Σ25 (430)[001] symmetric tilt grain boundary in fcc Rh; r²SCAN; minimum Rh-Rh distance: 2.39 angstrom